DFT results

[r²SCAN+D3(BJ)-ATM] beryllium peroxide (space group Pa-3), -1% biaxial strain in the (001) plane: energy difference ΔE with respect to the unstrained lattice = 1.623 meV/atom, mean in-plane stress (negative in compression) = -4.114 GPa
[PET-MAD-S 1.6+D3(BJ) (machine-learned potential)] Sc2AlN3 (space group Immm), -1.5% uniaxial strain along [001]: atomic volume = 10.1 A^3/atom
[GGA-PBEsol] ScIn3AlN5 (space group R3m): θD from elastic constants = 425.2 K
[LDA] ordered Si0.5Sn0.25Ge0.25 (space group Cc), +2% uniaxial strain along [001]: atomic volume = 23.2 A^3/atom